Computed values

Q: What does HSE06 give for a (010) surface slab of Sn2Ir2Ba (about 12 Å thick (on the ordered crystal's own axes))?
A: The theoretical electronic band gap is 0.00 eV.

Q: What does PBEsol give for the (010) surface plane of Pt2TaSe3Te3 [Cm, monoclinic] (7.7 Å film)?
A: The theoretical electronic band gap is 0.18 eV.